Simulation summary

tetragonal Mo4Ga20Te [I4/m, #87] by r²SCAN -> NN Mo–Ga separation 2.56 Å, shortest Ga–Ga distance 2.65 Å, NN Ga–Te separation 2.91 Å
orthorhombic Y2TaCo2 [Immm, #71] by r²SCAN -> normalized volume derivative of the magnetic moment, (V/M)(dM/dV) 6.97, bulk modulus 96.6 GPa
tetragonal Cs3NbCl7 [P4/mbm, #127] by r2SCAN+rVV10 -> Nb atomic magnetic moment μ(Nb) 0.62 Bohr magnetons
TlPO4 [Cmcm] by r²SCAN -> elastic stiffness constant C44 30.1 GPa, elastic stiffness constant C55 47.8 GPa, elastic stiffness constant C66 29.9 GPa
Y2Co5Ga4 [Fmmm] by r²SCAN -> ρλ figure of merit along the worst transport axis 25.1 ×10⁻¹⁶ Ω m², spin polarization P of the electric current 70 %
Rb6Au2OBr2 [C2/m] by r2SCAN+rVV10 -> rubidium 4p occupation number per atom 6.0, barycentre of the filled part of the Rb 4p band referenced to the valence band edge Ev -11.11 eV, gold 5d occupation number per atom 10, barycentre of the filled part of the Au 5d band referenced to the valence band edge Ev -2.48 eV, oxygen 2p occupation number per atom 5.4, barycentre of the filled part of the O 2p band referenced to the valence band edge Ev -0.06 eV
orthorhombic PuPd [Pnma, #62] by r²SCAN -> EFG Vzz (Pd) 5.92 ×10²¹ V/m², EFG asymmetry parameter η at the Pd site 0.41, size of the Pd NMR quadrupolar coupling CQ 94.4 MHz, highest ν_NQR(Pd) 27.5 MHz
orthorhombic Rb3AlBi2 [Ibam, #72] by r2SCAN+rVV10 -> size of the Bi NMR quadrupolar coupling CQ 435 MHz, highest ν_NQR(Bi) 72.2 MHz
Sc2Zn3In3 [P-6m2] by r²SCAN -> Fermi-level DOS projected onto Sc 3d orbitals (per eV per Sc atom) 0.75, Fermi-level DOS projected onto Zn 3d orbitals (per eV per Zn atom) 0.008, Fermi-level DOS projected onto In 5s orbitals (per eV per In atom) 0.054, Fermi-level DOS projected onto In 5p orbitals (per eV per In atom) 0.28
RaSrPo2 [R-3m] by r2SCAN+rVV10 -> valence-band separation Ev1 − Ev2 0.00 eV
monoclinic Cu11Al9 [P2/m, #10] by r²SCAN -> ħω_p 6.36 eV, RMS Fermi velocity 9.90 ×10⁵ m/s, ρ0 × λ 12.6 ×10⁻¹⁶ Ω m², ωp,min 5.14 eV, maximum Drude plasma frequency 7.48 eV, ρ × λ (best axis) 9.43 ×10⁻¹⁶ Ω m²
LaY3Cr4O12 [Pm] by r2SCAN+U -> chromium 3d occupation number per atom 4.1, barycentre of the filled part of the Cr 3d band referenced to the valence band edge Ev -2.30 eV, oxygen 2p occupation number per atom 5.0, barycentre of the filled part of the O 2p band referenced to the valence band edge Ev -3.24 eV
trigonal K2TeO3 [P-3, #147] by r²SCAN -> electron effective mass in the ab plane 1.1 m_e, electron effective mass along c 1.8 m_e
monoclinic BaSiO3 [P2_1/c, #14] by r²SCAN -> mh* along b 7.9 m_e, hole effective mass along [001] 12 m_e
rhombohedral Ag6InF12 [R-3, #148] by r²SCAN -> elastic stiffness constant C11 78.5 GPa, elastic stiffness constant C12 52.0 GPa, elastic stiffness constant C13 64.2 GPa, elastic stiffness constant C33 103 GPa, elastic stiffness constant C44 15.4 GPa, elastic stiffness constant C14 0.0 GPa
monoclinic ScAl7N8 [Cm, #8] by r²SCAN -> average Sc Bader charge 1.87 e, average Al Bader charge 2.48 e, average N Bader charge -2.41 e